crystal	space group	case	method	electron affinity [eV]	experiment
Cd$_{2}$Rb$_{2}$SSe$_{2}$(110) surface	#12	8.1 Å slab	AM05	1.95	-
Y2BiSbO8	Cmmm	(010) surface, 7.2 Å film	HSE06	5.96	-
Cd3STe2	P3m1	(11-20) surface, 4.4 Å film	HSE06	3.23	-
K2TiBr4I2	C2/m	(001) surface, 6.2 Å film	MS0	4.45	-
AcSe$_{2}$Tl(11$\bar{2}$0) surface	#166	9.0 Å slab	PBEsol	2.46	-
Hf$_{4}$Se$_{10}$Zr	#12	sheet, 2-layer-thick film	MS2	5.09	-
HfS$_{8}$Sn$_{2}$Zr	-	(100) film, approximately 12 Å thick	PBEsol	5.59	-
Fr$_{2}$Te$_{3}$(110) surface	#36	13.9 Å slab	rMS-RPBEl	2.76	-
CaLaPTe(11$\bar{2}$0) surface	#160	19.5 Å slab	PBEsol	3.32	-
Ba2Hf3O8	C2/m	(110) surface, 5.7 Å film	r2SCAN	1.33	-
Hg$_{3}$SSe$_{2}$(100) surface	#36	12.8 Å slab	PBEsol	4.93	-
PtTe$_{2}$	#12	sheet, thickness 1 layer	r2SCAN+D3(BJ)	4.08	-
WSTe	Pm	sheet, 2 layers	WC	3.87	-
cotunnite PbCl2	Pnma	(001) surface, 10.0 Å film	r2SCAN	4.18	-
CdSb$_{2}$Si	-	(110) film, thickness t ≈ 9 Å (ordered-cell indices), As substitution at the outermost Sb sites	HSE06	4.28	-
O$_{2}$Sr(100) surface	#63	7.7 Å slab	HSE12	1.08	-
AlAuS$_{2}$(010) surface	#13	10.6 Å slab	r2SCAN+rVV10	3.79	-
Ga$_{2}$SSi(110) surface	#122	5.9 Å slab	PBEsol	4.93	-
ScCrO4	I41/amd	(110) surface, 4.8 Å film	PBEsol+SOC	5.30	-
NaLuSe2	R-3m	(11-20) surface, 10.0 Å film	HSE12	2.49	-
As$_{3}$BiSe$_{6}$(010) surface	#11	5.7 Å slab	r2SCAN	4.81	-
SeZn(11$\bar{2}$0) surface	#160	4.0 Å slab	HSEsol	3.03	SeZn (F-43m): electron affinity 4.09 eV (300 K)
I$_{6}$Li$_{2}$Te	#148	sheet, thickness 1 layer	r2SCAN+D3(BJ)	4.29	-
CuC$_{3}$NH$_{4}$I	-	sheet	r2SCAN+rVV10	3.50	-
Al$_{4}$As$_{3}$GaP$_{2}$(11$\bar{2}$0) surface	#160	7.9 Å slab	r2SCAN+SOC	4.15	-
Al$_{2}$GeTe(110) surface	#122	10.5 Å slab	r2SCAN	4.32	-
Cd2In2O5	R3m	(11-20) surface, 3.5 Å film	r2SCAN+D3(BJ)	4.62	-
KRbS$_{4}$Sb$_{2}$(100) surface	#5	15.2 Å slab	HSE06	2.53	-
CdZrF6	Fm-3m	(001) surface, 4.2 Å film	HSEsol	4.13	-
Ca2GaGeAs	P21/m	(010) surface, 8.3 Å film	r2SCAN	3.59	-
Li$_{2}$O(010) surface	#62	4.6 Å slab	PBEsol+D3	1.34	-
Ba$_{4}$I$_{5}$P(100) surface	#12	10.1 Å slab	HSE12s	2.64	-